Cd2CuV in P4/mmm, tetragonal by DFT-LDA (remark: not the ground state) -> theoretical band gap 0.00 eV
La2NiGa10 in I4/mmm, +3% biaxial strain in the (100) plane, other dimensions held by GGA-PBEsol -> theoretical band gap 0.00 eV
Bi2CaO6Zr in R3, rhombohedral by HSE -> theoretical band gap 4.29 eV
Hg2Sn4Se5Te in P3m1 by r²SCAN -> theoretical band gap 0.00 eV